Computed values

the reaction IrCp(CO)2* → Ir(CO)2* + (Cp)* on Ir(111) precovered with 5.6 NH per nm², 1.61 nm² cell by RPBE//rev-vdW-DF2 (remark: the layer has a lower arrangement that the search missed; the barrier may be too high, as the path starts above the reactants' lowest state; counts from the reactant's rearranged layer; the top may be too high, as its layer is in a higher form than the reactant's; the search may have missed a lower arrangement of the layer; no saddle was found on the path) → E$_{max}$(proposed path) − E(gas-phase reactant) 2.02 eV